Simulation summary

r2SCAN run on NaTiSi2O6 in C2/c, (110) face finished: surface energy γ = 0.92 J/m²
r2SCAN run on Fe2IrAl2 in I4/mmm, (105) face finished: surface energy γ = 2.11 J/m²
r2SCAN run on HfSi2P4 in R3m, (0001) face finished: surface energy γ = 0.04 J/m²
r²SCAN+rVV10 run on Zn3SnPN5 in P2_1, (101) face (remark: may be polar) finished: surface energy γ = 1.72 J/m²
r2SCAN run on Cu15Sc7Ir8O30 in C2/m, (021) surface (remark: may be polar) finished: surface energy γ = 1.35 J/m²
r²SCAN+rVV10 run on CsPaO3 in Pm-3m, (100) face finished: surface energy γ = 0.90 J/m²
r2SCAN run on Sc2CoAs in Pmmn, (001) surface finished: surface energy γ = 0.70 J/m²
r2SCAN run on Mn4ScN5 in P3m1, (0001) face finished: surface energy γ = 1.25 J/m²
r2SCAN run on NbTcOsAl in F-43m, (110) face finished: surface energy γ = 2.69 J/m²
r²SCAN+rVV10 run on SnNb2AsO7F in Pc, (010) surface finished: surface energy γ = 0.94 J/m²
r2SCAN run on Ta5Zn in Cmmm, (001) face finished: surface energy γ = 2.49 J/m²
r2SCAN run on Al2W3N6 in P6322, (10-13) surface (remark: may be polar) finished: surface energy γ = 2.94 J/m²
r2SCAN run on ScHf5N4 in C2/m, (100) face finished: surface energy γ = 1.74 J/m²
r2SCAN run on Sr2Zr3O8 in C2/m, (31-1) surface finished: surface energy γ = 0.84 J/m²
r2SCAN run on cobalt digermanide (CoGe2) in Fm-3m, (111) face, non-spin-polarized finished: surface energy γ = 0.99 J/m²
r²SCAN+rVV10 run on CuMg3AlTe5 in P3m1, (11-20) surface finished: surface energy γ = 0.48 J/m²
r2SCAN run on Cu2MgSiSe3S in Cm, (010) surface finished: surface energy γ = 0.60 J/m²
r2SCAN run on K2Sn2O3 in P42/nnm, (101) surface finished: surface energy γ = 0.55 J/m²
r2SCAN run on Ga2TeSe in R3m, (11-20) surface finished: surface energy γ = 0.51 J/m²
r2SCAN run on double perovskite Ca2GaNbO6, (11-2) face finished: surface energy γ = 1.30 J/m²
PBEsol run on Zn3Re4Si5O6N10 in R3m, (10-11) face (remark: may be polar) finished: surface energy γ = 2.01 J/m²
r2SCAN run on ordered TiGe0.5Si1.5 in C2, (11-1) face finished: surface energy γ = 1.69 J/m²
r2SCAN run on MgPt2Si in P6_3/mmc, (10-12) face finished: surface energy γ = 1.36 J/m²
r2SCAN run on Co5Pt4Ga3 in C2/m, (221) surface finished: surface energy γ = 1.47 J/m²